{"formula": "MnAlF5", "sg": "Cmcm", "case": "Li substituting for Mn, 1 in 6", "xc": "r²SCAN+rVV10", "calculated widest DOS gap near the Fermi level EF [eV]": 3.441, "calculated energy gap between occupied and unoccupied states [eV]": 0.000}
{"formula": "Y3Rh2AuIn3", "sg": "P31m", "xc": "DFT (r2SCAN)", "near-Fermi-level density of states (DOS, window half-width ≈ 0.4 eV) [states/eV per atom]": 0.604}
{"formula": "high-pressure clinoenstatite (magnesium metasilicate)", "case": "carbon incorporated on the oxygen sublattice (C(O)) (4-fold site), 8.33% C", "xc": "AM05", "net μ_spin per cell [μB]": 2, "highest spin magnetic moment among all atomic sites [μB]": 0.784}
{"formula": "Rb2NiSb2", "sg": "Cmcm, orthorhombic", "xc": "DFT (PBEsol)", "remark": "without LO-TO splitting", "ω_max(Γ) [1/cm]": 277}
{"formula": "LiCaAs", "sg": "Pnma", "case": "(001) surface, 11.8 Å film", "xc": "DFT (PBEsol)", "E_vac − E_CBM [eV]": 1.86}
{"formula": "ZrSnPt3Se10", "sg": "P3m1, trigonal", "case": "arsenic incorporated on the selenium sublattice (As(Se)) (site 7 of 10), 1 in 30", "xc": "r²SCAN+rVV10", "near-Fermi-level density of states (DOS, window half-width ≈ 0.4 eV) [states/eV per atom]": 0.160}
{"formula": "YCuSTe", "sg": "P21/c, monoclinic", "xc": "DD-r²SCANH", "calculated band gap [eV]": 1.19}
{"formula": "copper trifluoride", "sg": "C2/m, monoclinic", "case": "two-dimensional crystal, 2 layers", "xc": "r²SCAN+D3(BJ)", "highest spin magnetic moment among all atomic sites [μB]": 1.204}
{"formula": "In4Ga2PAs5", "sg": "Pmm2, orthorhombic", "case": "neutral vacant arsenic site (Va(As)) (site 2 of 5), 24-atom cell", "xc": "DFT (r2SCAN)", "mean outward displacement of first-shell atoms from the defect site [Å]": -0.147, "maximum atomic displacement in the host lattice [Å]": 0.686}
{"formula": "Cs2AgBiI5Br", "sg": "I4mm, tetragonal", "xc": "DFT (PBEsol)", "electron effective mass [m_e]": 0.21}
{"formula": "stannic sulfide", "sg": "Fd-3m, cubic", "case": "iron incorporated on the tin sublattice (Fe(Sn)), 25% Fe", "xc": "DD-r²SCANH", "remark": "doubtful", "calculated widest DOS gap near the Fermi level EF [eV]": 1.037, "experiment": "undoped SnS2 (CdI2 type, berndtite, P-3m1): band gap = 2.2 eV"}
{"formula": "lithium azide (LiN3)", "sg": "C2/m, monoclinic", "xc": "hybrid DFT (HSE06)", "average volume per atom [Å³/atom]": 11.0}
{"formula": "Ge5C3", "sg": "I-42m, tetragonal", "xc": "DFT (PBEsol)", "average volume per atom [Å³/atom]": 14.3}
{"formula": "Ca8Ga2Si", "sg": "C2/m, monoclinic", "xc": "hybrid DFT (HSE06)", "near-Fermi-level density of states (DOS, window half-width ≈ 0.4 eV) [states/eV per atom]": 0.428}
{"formula": "wurtzite-derived beryllium silicon nitride", "case": "indium incorporated on the beryllium sublattice (In(Be)), 1 in 8", "xc": "MS1", "net μ_spin per cell [μB]": 1, "highest spin magnetic moment among all atomic sites [μB]": 0.141}
{"formula": "CaHg2(11-20) slab", "sg": "P6/mmm, hexagonal", "case": "12.2 Å film", "xc": "DFT (r2SCAN)", "workfunction [eV]": 3.89}
{"formula": "Hf2Ti3Ge4(010) slab", "sg": "P21/c, monoclinic", "case": "3.4 Å film", "xc": "DFT (r2SCAN)", "near-Fermi-level density of states (DOS, window half-width ≈ 0.2 eV) [states/eV per atom]": 0.775}
{"formula": "Ba2Sr3Pd", "sg": "Immm, orthorhombic", "xc": "HSE12", "calculated band gap [eV]": 0.00}
{"formula": "AgMnSnSe4", "sg": "Imma, orthorhombic", "case": "lead incorporated on the silver sublattice (Pb(Ag)), 1 in 4", "xc": "hybrid DFT (HSE06)", "net μ_spin per cell [μB]": 16, "highest spin magnetic moment among all atomic sites [μB]": 4.141}
{"formula": "Cu2ZnSnSe3Te", "sg": "Cm", "case": "Au substituting for Zn, 1 in 4", "xc": "DFT (LDA)", "near-Fermi-level density of states (DOS, window half-width ≈ 0.4 eV) [states/eV per atom]": 0.276}
{"formula": "HfZr4Ag(110) slab", "sg": "P4/mmm, tetragonal", "case": "4.4 Å film", "xc": "DFT (PBEsol)", "near-Fermi-level density of states (DOS, window half-width ≈ 0.2 eV) [states/eV per atom]": 1.124}
{"formula": "MnCr2Se4", "sg": "P-1, triclinic", "case": "neutral vacant chromium site (Va(Cr)), 28-atom cell", "xc": "DFT (r2SCAN)", "remark": "doubtful: the moment doesn't fit the electron count, so bands are partly filled on this k-mesh", "calculated widest DOS gap near the Fermi level EF [eV]": 0.288, "calculated energy gap between occupied and unoccupied states [eV]": 0.000}
{"formula": "In2GaAl3N6", "sg": "Pm, monoclinic", "case": "boron incorporated on the aluminum sublattice (B(Al)) (site 3 of 3), 1 in 6", "xc": "DFT (PBEsol)", "calculated widest DOS gap near the Fermi level EF [eV]": 1.396, "calculated energy gap between occupied and unoccupied states [eV]": 1.396}
{"formula": "dipalladium silicide", "sg": "P31m, trigonal", "xc": "rMGGAC", "near-Fermi-level density of states (DOS, window half-width ≈ 0.4 eV) [states/eV per atom]": 0.217}
{"formula": "Hf8Ga2C3N3", "sg": "P-3m1, trigonal", "case": "neutral vacant hafnium site (Va(Hf)) (next to 3 N), 48-atom cell", "xc": "DFT (PBEsol)", "near-Fermi-level density of states (DOS, window half-width ≈ 0.4 eV) [states/eV per atom]": 0.260}
{"formula": "ScGe", "sg": "Pnma", "xc": "DFT (r2SCAN)", "near-Fermi-level density of states (DOS, window half-width ≈ 0.2 eV) [states/eV per atom]": 0.423}
{"formula": "NiGeO3(0001) slab", "sg": "R-3, rhombohedral", "case": "18.2 Å film", "xc": "vdW-DF-cx", "E_vac − E_VBM [eV]": 4.95}
{"formula": "TiMn2S6", "sg": "P-3m1, trigonal", "case": "phosphorus incorporated on the sulfur sublattice (P(S)) (site 2 of 3), 1 in 24", "xc": "r²SCAN+rVV10", "substitutional energy [eV]": 1.67}
{"formula": "Ti3NbNi4", "sg": "I4mm, tetragonal", "xc": "PET-OMat-S (machine-learned potential)", "compression modulus [GPa]": 156}
{"formula": "Ti3TaGa2C2", "sg": "P3m1, trigonal", "xc": "hybrid DFT (HSE06)", "near-Fermi-level density of states (DOS, window half-width ≈ 0.2 eV) [states/eV per atom]": 0.256}
{"formula": "Pt4Ni2GeSi2", "sg": "Pm, monoclinic", "case": "arsenic incorporated on the silicon sublattice (As(Si)) (site 2 of 2), 1 in 8", "xc": "hybrid DFT (HSE06)", "substitutional energy [eV]": 1.53}
{"formula": "orthorhombic silicon(IV) selenide", "case": "tungsten incorporated on the silicon sublattice (W(Si)), 1 in 16", "xc": "DFT (r2SCAN)", "remark": "doubtful: it includes the strain energy of another functional's geometry", "substitutional energy [eV]": 2.37}